Calculated properties

1. non-crystalline In–Ga–Zn oxide with [In]:[Ga]:[Zn] = 4:1:1, O atom (bonded to 1 In, 1 Ga and 1 Zn; 3.32 Å from the defect) at an O vacancy holding one H (charge +1; as H on metal; the missing O was bonded to 2 In and 1 Ga; nearest metals Ga at 1.7 Å, In at 2.4 Å, In at 2.6 Å, In at 3.3 Å and In at 3.6 Å): LAK on r²SCAN geometries (remark: such values missed their lab check; a learned potential made the glass) oxygen-17 quadrupolar coupling C_Q 4.40 MHz
2. non-crystalline In–Ga–Zn oxide with [In]:[Ga]:[Zn] = 1:4:1, O atom (bonded to 2 Ga and 1 Zn; 3.32 Å from the defect) at an O vacancy (charge +2; the missing O was bonded to 1 In, 1 Ga and 1 Zn; nearest metals Ga at 2.4 Å, Zn at 2.6 Å, In at 2.6 Å, Ga at 2.8 Å and Ga at 2.9 Å): DFT-r2SCAN (remark: such values missed their lab check; a learned potential made the glass; the sign means little, as η is near 1) oxygen-17 quadrupolar coupling C_Q -5.48 MHz, η (EFG) 0.91